formula  space group  system  theory  result
YNi3P3  #139  -  PBEsol  formation energy -0.9 eV per atom
CoAlTe3  #160  -  r2SCAN+rVV10  shear modulus 24 GPa; Young's modulus 60 GPa
ZrCu5  F-43m  (331) surface  r2SCAN  surface energy 1.9 J/m²
Hf5Sb3  #140  -  LDA  formation energy -0.6 eV per atom